At the r²SCAN with spin–orbit coupling level, hole carriers in GaNbO4 (space group C2/m) shows an absolute Seebeck coefficient S(T = 300 K) at doping level N = 1e+18 cm⁻³ of 750 uV/K, an absolute Seebeck coefficient S(T = 300 K) at doping level N = 1e+19 cm⁻³ of 552 uV/K, an absolute Seebeck coefficient S(T = 300 K) at doping level N = 1e+20 cm⁻³ of 353 uV/K and an absolute Seebeck coefficient S(T = 300 K) at doping level N = 1e+21 cm⁻³ of 158 uV/K.